Calculated properties

Q: What does DFT (r2SCAN) give for BeAl4S7 in Cc?
A: The magnetic moment is 0.00 μB/atom.